crystal  symmetry  method  product of resistivity and electron mean free path along the least favourable axis [×10⁻¹⁶ Ω m²]
BaGeRu  P4/nmm  r²SCAN+rVV10  79.2
Ti7NiC5  Cmcm  r2SCAN  87.8